When AlSi4Sr2Zn3 in P-4m2, tetragonal is calculated with r²SCAN, the Zn 3d electron count per atom (filled states) is 9.9, the centroid of the occupied Zn 3d PDOS (EF = 0) is -8.05 eV, the Al 3p electron count per atom (filled states) is 2.2, the centroid of the occupied Al 3p PDOS (EF = 0) is -4.96 eV, the Si 3p electron count per atom (filled states) is 3.6 and the centroid of the occupied Si 3p PDOS (EF = 0) is -3.29 eV.
We ran r²SCAN on Co5Ga7Sc in Imm2, orthorhombic and found that its net magnetization is 0.48 Bohr magnetons per atom.
When GaI6Na2Sc in R3, rhombohedral is calculated with r2SCAN+rVV10, the Sc 3d electron count per atom (filled states) is 1.6, the Ga 4s electron count per atom (filled states) is 1.9, the centre of gravity of the occupied Ga 4s states with respect to the top of the valence band is -3.33 eV, the Ga 4p electron count per atom (filled states) is 1.1, the I 5p electron count per atom (filled states) is 5.4 and the centre of gravity of the occupied I 5p states with respect to the top of the valence band is -1.90 eV.
We ran r2SCAN+rVV10 on ordered Ga0.2Al0.8Sb in Imm2, orthorhombic and found that its E(VB) − E(VB−1) is 0.00 eV.